DFT results

Within SCAN+rVV10, Rb$_2$TaNbS$_6$ (#44) is found to have a hole mass (harmonic mean over directions) of 0.896 m_e.
Within r²SCAN, SnPbGe$_{10}$ (#8) is found to have a density of states within about 0.4 eV of the Fermi level of 0.078 states/eV per atom, a highest zone-centre vibration of the computed cell of 276.0 cm⁻¹ and an energy of mixing from SnGe5 and PbGe5 in the P3m1 structure of 1.211 meV/atom.
Si3Te4 (R-3m) was studied in HSE06 (remark: doubtful), where its density of states within about 0.2 eV of the Fermi level equals 0.462 states/eV per atom.
Within OFR2, ScIn$_2$AlN$_4$ (#65) (remark: doubtful) is found to have a hole mass (harmonic mean over directions) of 0.600 m_e.